Calculated properties

Formula, System, Method, Remark, Transition-state energy (relative to the free gas and the empty glass) [eV], Activation barrier (from the molecule's lowest state beside the bond) [eV]
"hydrogenated amorphous silicon carbide (a-SiC:H, 42 at.% H, Si₄₀C₄₄H₆₀ cell)", "reaction Si-CH3 + H2 → Si-H + CH4 of one molecule with one Si-CH3 bond, one representative site: d(Si–C) = 1.88 Å, attacked Si neighbors 4 C, leaving C neighbors 3 H + 1 Si, ∠Si–C–X = 106°, 108°, 120° from this bond", PBE0-D3(BJ) on r²SCAN+rVV10 geometries, "barely checked against measurements; the glass is a bond-switching model; other bonds change too; probably about 0.2 eV too low, to judge by coupled cluster on molecules", 2.94, 2.87